Simulation summary

Formula & Space group & Case & Functional & Remark & Result \\
\hline
YRh4Si2 & P42/mnm & neutral Si vacancy, 28-atom cell & r²SCAN & - & mean outward NN displacement Δr around the defect -0.006 Å; maximum host-atom displacement 0.276 Å \\
stannite-type Cu2HgGeS4 & - & P(Hg), 1 of 4 replaced & r2SCAN+D3(BJ) & - & calculated E_gap (HOMO-LUMO) 0.000 eV \\
orthorhombic Pb3SnSSe3 & Pmm2 & Va(Se)[0] (site 3 of 3), cell size N_atoms = 32 & optPBE-vdW & - & calculated E_gap (HOMO-LUMO) 0.047 eV \\
monoclinic Ag3In intermetallic & C2/m & Ge(In), 1 of 8 replaced & HSE & - & substitution energy E_sub 0.87 eV \\
triclinic CrGe2F6 & P-1 & - & BEEF-vdW & - & formation enthalpy -2.28 eV atom⁻¹ \\
MgBeGe2P4 & I-4 & - & GGA-PBEsol & - & formation enthalpy -0.24 eV atom⁻¹ \\
orthorhombic Sc6RuIr4 intermetallic & Immm & - & HSE & - & mean atomic volume 17.7 Å3/atom \\
tetragonal ytterbium iron germanide (YbFe2Ge2) & I4/mmm & - & SOGGA & 4f moments left out & near-Fermi-level density of states (DOS, window half-width ≈ 0.4 eV) 0.805 states/eV per atom; spin polarisation near the Fermi level -48.65 %; maximum atom-resolved spin moment 1.370 μ_B \\
W2Ir9Pt & P4/mmm & neutral Ir vacancy (site 1 of 4), 48-atom cell & r2SCAN+SOC & - & near-Fermi-level density of states (DOS, window half-width ≈ 0.4 eV) 0.651 states/eV per atom \\
orthorhombic Nb4Al3 intermetallic & Cmmm & Sn(Al), 1 of 12 replaced & r2SCAN+SOC & - & near-Fermi-level density of states (DOS, window half-width ≈ 0.4 eV) 0.763 states/eV per atom \\
tetragonal VW2 intermetallic & I4/mmm & (001) face, 18.5 Å thin film & HSE & - & workfunction 4.29 eV \\
monoclinic InAl3P3Sb & Pm & - & r²SCAN & - & mean atomic volume 23.8 Å3/atom \\
Cs2SeF2Cl4 & I4/mmm & Bi substituting for Se, 1 in 4 & TASK & - & total magnetization of the cell 1.006 μ_B; maximum atom-resolved spin moment 0.165 μ_B \\
monoclinic zirconium platinum germanide (Zr2PtGe) & P2_1/m & - & r²SCAN & - & near-Fermi-level density of states (DOS, window half-width ≈ 0.2 eV) 0.687 states/eV per atom \\
Cu2SiS2Se & Imm2 & (010) surface, 5.5 Å film & r²SCAN & - & surface energy σ 0.39 J m-2 \\
rhombohedral ordered In3Se3.5S0.5 & R-3m & mid pair & HSE06+D3(BJ) & - & near-Fermi-level density of states (DOS, window half-width ≈ 0.4 eV) 0.149 states/eV per atom \\